DFT results

layered hexagonal GaN alloyed with B (4.17% of the cation sublattice), flat layers imposed (in-plane lattice fixed to that of wurtzite (0001) at 0% biaxial strain, one Ga$_{46}$B$_{2}$N$_{48}$ special quasirandom structure) was studied in DFT (PBEsol) (remark: not checked against measurements), where its energy relative to the wurtzite film equals 517.1 meV per formula unit.